## cubic antiperovskite Ca<sub>3</sub>PN
r²SCAN results
compression modulus: 69 GPa

## Sr<sub>2</sub>Zn<sub>2</sub>Sb<sub>3</sub> (#12)
r²SCAN+rVV10 results
ΔE(VB1–VB2): 0.33 eV

## LaNi3PdB (P6/mmm)
r²SCAN results
⟨q<sub>Bader</sub>⟩(La): 1.47 e
⟨q<sub>Bader</sub>⟩(Ni): -0.18 e
⟨q<sub>Bader</sub>⟩(Pd): -0.59 e
⟨q<sub>Bader</sub>⟩(B): -0.34 e

## La<sub>2</sub>Mg<sub>16</sub>Al (#160)
r²SCAN results
reflection dip wavelength λ<sub>dip</sub>: 470 nm
reflectance R(λ<sub>dip</sub>): 70 %